Calculations on Pd₂AgSn (P4/mmm) (on the lattice of Au2AgSn) with WC yield a density of states within about 0.2 eV of the Fermi level of 0.421 states/eV per atom.
With DFT-LDA, we obtain for Pt7Ni (Fm-3m) (remark: doubtful) a density of states within about 0.2 eV of the Fermi level of 1.688 states/eV per atom.
With optB88-vdW, we obtain for B19 MoIr (Pmma) a density of states within about 0.2 eV of the Fermi level of 0.705 states/eV per atom and a mean Fermi velocity of 5.345 10⁵ m/s.
Calculations on Ti₃Zn (P6₃/mmc) with TM yield a density of states within about 0.2 eV of the Fermi level of 1.426 states/eV per atom.
Calculations on ordered Sn₀.₆Si₀.₄ (Imm2) (+1% uniaxial strain along [010], other dimensions held) with rMS-RPBEl yield a density of states within about 0.2 eV of the Fermi level of 0.034 states/eV per atom.
Calculations on YPdP (P6₃/mmc) with vdW-DF2 yield a density of states within about 0.2 eV of the Fermi level of 0.373 states/eV per atom.
With DFT-LDA, we obtain for ScTiAu₄Al₂ (P4/mmm) a density of states within about 0.2 eV of the Fermi level of 0.331 states/eV per atom.
Calculations on Ba₂AlSi₃ (Imm2) (on the lattice of Ca2AlSi3) with DFT (PBEsol) yield a density of states within about 0.2 eV of the Fermi level of 0.470 states/eV per atom, a Drude plasma energy (mean over directions) of 3.064 eV and a resistivity times mean free path, ρλ (mean over directions) of 22.28 10⁻¹⁶ Ω m².
Calculations on Ga₅N₄Sb (R3m) with HSE06 hybrid DFT (remark: doubtful) yield a density of states within about 0.2 eV of the Fermi level of 0.088 states/eV per atom.
With DFT (PBEsol), we obtain for ZrCoNiZn (F4̄3m) (+1% uniaxial strain along [111], other dimensions held) a density of states within about 0.2 eV of the Fermi level of 0.837 states/eV per atom, a mean Fermi velocity of 3.110 10⁵ m/s, an energy relative to the unstrained cell of 1.068 meV/atom and a uniaxial stress, positive in tension of 2.554 GPa.
With TM, we obtain for Ag2CuSiTe4 (I-42m) a density of states within about 0.2 eV of the Fermi level of 0.515 states/eV per atom.
With LDA+SOC, we obtain for Ta₂TiSiC₄ (P3m1) a density of states within about 0.2 eV of the Fermi level of 0.434 states/eV per atom.
Calculations on Ti₄V₂CN (P3̄m1) with revTPSS yield a density of states within about 0.2 eV of the Fermi level of 1.138 states/eV per atom.
With r2SCAN+rVV10, we obtain for TiCo₂Pt (P4/mmm) (-1.5% biaxial strain in the (001) plane) (remark: doubtful) a density of states within about 0.2 eV of the Fermi level of 0.489 states/eV per atom, a mean Fermi velocity of 3.214 10⁵ m/s, a spin polarisation near the Fermi level of -89.42 %, a largest spin moment on one atom of 1.397 μB, an energy relative to the unstrained cell of 6.830 meV/atom and a mean in-plane stress, positive in tension of -5.901 GPa.
With DFT (PBEsol), we obtain for MoPAs (Cmc21) (-1.5% biaxial strain in the (001) plane) a density of states within about 0.2 eV of the Fermi level of 0.162 states/eV per atom, an energy relative to the unstrained cell of 7.588 meV/atom and a mean in-plane stress, positive in tension of -5.358 GPa.
With HSE06 hybrid DFT, we obtain for ScNbCo₄ (F4̄3m) a density of states within about 0.2 eV of the Fermi level of 0.663 states/eV per atom.